First-principles data

| Compound | Symmetry | System | Method | Remark | Result |
|---|---|---|---|---|---|
| 312 MAX phase Ti$_3$C$_2$Ge | - | - | WC | - | DOS within ~0.4 eV of E$_F$ 0.305 states/eV per atom |
| Al6 Ni3 Pt1 Rh2 | Pmm2, #25 | - | DFT-r2SCAN | - | DOS within ~0.4 eV of E$_F$ 0.426 states/eV per atom |
| MoB2 | P63/mmc | - | DFT-PBE | - | DOS within ~0.4 eV of E$_F$ 0.286 states/eV per atom |
| La3TiAl2O9 | P4/mmm | - | DFT-r2SCAN | - | DOS within ~0.4 eV of E$_F$ 0.159 states/eV per atom; spin polarisation of the electronic states near the Fermi level 47.82 %; maximum spin magnetic moment on a single atom 0.562 μ_B |
| Co1 Ni3 Si8 | Pmmm, #47 | P = 10 GPa | DFT-r2SCAN | doubtful | DOS within ~0.4 eV of E$_F$ 0.126 states/eV per atom |
| Hf1 O8 V1 W2 | P2/m, #10 | same cell size and shape as HfW$_2$NbO$_8$ | DFT-PBE | - | DOS within ~0.4 eV of E$_F$ 0.512 states/eV per atom |
| O1 Sn3 Zr5 | P6$_3$/mcm, #193 | applied [0001]–[1-100] shear of +2.25% | DFT (LDA) | - | DOS within ~0.4 eV of E$_F$ 0.505 states/eV per atom; strain energy E$_s$ 2.167 meV/atom; shearing stress (τ) 1.672 GPa |
| N3 Ta1 Ti1 W1 | Pm, #6 | - | rev-vdW-DF2 | - | DOS within ~0.4 eV of E$_F$ 0.202 states/eV per atom |
| NbW2MoS8 | Pmm2 | - | optB86b-vdW | - | DOS within ~0.4 eV of E$_F$ 0.234 states/eV per atom |
| ordered Ta$_{0.5}$Nb$_{0.5}$O$_2$ | P2$_1$/c, #14 | uniaxial strain ∥ [100]: -3% | DFT-PBEsol | - | DOS within ~0.4 eV of E$_F$ 0.438 states/eV per atom; strain energy E$_s$ 5.808 meV/atom; applied uniaxial stress (σ > 0 for tension) -4.843 GPa |
| Mo7 N8 Nb1 | P3m1, #156 | uniaxial strain ∥ [0001]: -1% | DFT-PBE | - | DOS within ~0.4 eV of E$_F$ 0.435 states/eV per atom; strain energy E$_s$ 1.964 meV/atom; applied uniaxial stress (σ > 0 for tension) -5.975 GPa |
| MoFeNi2 | Pmmm | +3% biaxial strain in the (001) plane | DFT-PBEsol | - | DOS within ~0.4 eV of E$_F$ 1.018 states/eV per atom; maximum spin magnetic moment on a single atom 2.292 μ_B; strain energy E$_s$ 29.08 meV/atom; direction-averaged in-plane stress σ$_{ip}$ (positive for tension) 12.96 GPa |
| Nb2 Ru9 Ta1 | P4/mmm, #123 | uniaxial strain ∥ [110]: -1.6% | optB88-vdW | - | DOS within ~0.4 eV of E$_F$ 1.099 states/eV per atom |
| C5 N1 Nb8 | Cmmm, #65 | - | DFT (LDA) | - | DOS within ~0.4 eV of E$_F$ 0.416 states/eV per atom |
| HfMoN2 | P-3m1 | P-3m1 order with 25% unlike pairs | WC | - | DOS within ~0.4 eV of E$_F$ 0.393 states/eV per atom |
| TaNb5As3P3 | Cm | +1.2% shear strain between [010] and [001] | DFT-r2SCAN | - | DOS within ~0.4 eV of E$_F$ 0.241 states/eV per atom; strain energy E$_s$ 1.341 meV/atom; shearing stress (τ) 2.148 GPa |